Calculated properties

[HSE] hexagonal RbAuS [P-6m2]: theoretical band gap = 0.00 eV
[HSE] rhombohedral Hf2PtNiGe2 [R3m]: lowest optical phonon at the zone centre (negative if imaginary) = 89.03 cm⁻¹